First-principles data

1. O dangling bond on a single Ge near the GeO₂/Ge(001) interface (model 2), 4.3 Å from interface 2 on the amorphous GeO₂ side: HISS (remark: one site in one model; shallow levels aren't counted) stable charge across the gap of Ge -1 e
2. H-terminated Ge dangling bond (Ge2O≡Ge-H) near the Al₂O₃/Ge(001) interface, 0.8 Å deep in Ge, interface 1, top Al₂O₃/Ge(001) interface: DFT-r2SCAN (remark: one site in one model; shallow levels aren't counted; a lower structure may be missing) stable charge across the gap of Ge 0.00 e